{"formula": "B2Fe2Pd", "sg": "#127", "xc": "r2SCAN meta-GGA", "transverse sound velocity vt of the polycrystalline aggregate [km s⁻¹]": 3.524, "Debye temperature from elastic wave velocities [K]": 548.7}